According to r2SCAN, an ordered alloy with Se substituting for 1 of 16 Cu atoms in Cu [Fm-3m] (charge-neutral Cu15Se supercell (Im-3m) under uniaxial tensile stress along [110]) has a transverse strain (perpendicular to the load and to [001], at 8.8% tensile strain) of 1.7 %, a transverse strain (perpendicular to the load and to [001], at 9.4% tensile strain) of 1.9 % and a transverse strain (perpendicular to the load and to [001], at 10% tensile strain) of 2.1 %.